Calculated properties

We ran ωB97M-V//ωB97X-D3(BJ) on gaseous AlCl2(iPr-amd) (name: dichloro(N,N'-diisopropylacetamidinato)aluminium) (remark: not checked against measurements) and found that its ionization energy without geometry relaxation is 8.40 eV and its adiabatic ionization energy (AIE) is 8.07 eV.
We ran B2GP-PLYP-D3(BJ)//ωB97X-D3(BJ) on gaseous Hf(NMe2)3(O2CH) (name: tris(dimethylamido)(formato)hafnium) (remark: not checked against measurements) and found that its ionization energy without geometry relaxation is 7.73 eV and its adiabatic ionization energy (AIE) is 6.93 eV.
When gaseous Co(NH2)(iPr-amd) (name: amido(N,N'-diisopropylacetamidinato)cobalt) is calculated with r2SCAN-D4//ωB97X-D3(BJ) (remark: not checked against measurements; not a one-electron transition, so may not be a spectrum's first strong band), the ionization energy without geometry relaxation is 6.86 eV.
When gaseous YCl2(NEt2) (name: dichloro(diethylamido)yttrium) is calculated with ωB97M-V//ωB97X-D3(BJ) (remark: not checked against measurements), the ionization energy without geometry relaxation is 8.09 eV, the adiabatic ionization energy (AIE) is 7.57 eV, the vertical electron affinity (VEA) is 0.09 eV, the adiabatic EA with rearrangement of the anion is 0.90 eV and the vertical photodetachment energy of the anion in its rearranged form is 1.11 eV.